* bixbyite indium sesquioxide (space group Ia-3, cubic), B(O), charge state +5, B relaxed off-center, resembling an interstitial–vacancy pair: PBEsol distance from B to In (the 3rd nearest In among the neighbors of B and of its starting site) 2.74 Å, stretching force constant between B and In (the 3rd nearest In among the neighbors of B and of its starting site) 4.2 eV/Å², distance from B to In (the 4th nearest In among the neighbors of B and of its starting site) 4.83 Å, stretching force constant between B and In (the 4th nearest In among the neighbors of B and of its starting site) 0.2 eV/Å²